Formula & Space group & System & Functional & Density of states within about 0.4 eV of the Fermi level [states/eV per atom] \\
\hline
MoZn$_{6}$ & Fm$\bar{3}$m & - & r2SCAN & 0.605 \\
D022 Pd$_{3}$In & - & substitutional Y impurity at the In site, 20% Y doping & r2SCAN & 0.414 \\